- Mn2FePtNi6Pd2 (P1): r2SCAN meta-GGA net moment 1.34 μB/atom
- VPd3, (111) film, about 11 Å thick: DFT (PBEsol) net moment 0.24 μB/atom
- hexagonal AlNi5 (#189), (10-10) surface, 7.4 Å film: DFT-LDA net moment 0.23 μB/atom
- tetragonal B2Co2Nd (#139): PBEsol+U net moment 0.61 μB/atom; vs measured: saturation moment per atom = 0.252 μB
- tetragonal Al2Co3Si (#123), (110) surface, 7.9 Å film: HISS net moment 0.52 μB/atom
- cubic dicesium uranium hexabromide (Cs2UBr6) (#225), (111) surface, 6.4 Å film: r2SCAN meta-GGA (remark: doubtful: the run may have ended in a false, metastable or unconverged electronic or spin state) net moment 0.00 μB/atom
- monoclinic Pt3V (#11), (001) surface, 8.9 Å film: HSE06 hybrid DFT net moment 0.33 μB/atom
- trigonal manganese disulphide (MnS2) (#164), two-dimensional (2D) nanosheet, 3 layers: rVV10 net moment 0.98 μB/atom
- CuB2C8N8 (C2/m), sheet, 1 layer: HSEsol net moment 0.05 μB/atom
- tetragonal DyGe2Mn2 (#139), (100) surface, 7.8 Å film: DFT (PBEsol) net moment 1.80 μB/atom
- tetragonal FeH4Rb2 (#139): HSE12s net moment 0.29 μB/atom
- Fe2Ni7 (P-31m), (0001) surface, 18.1 Å film: optB88-vdW net moment 1.09 μB/atom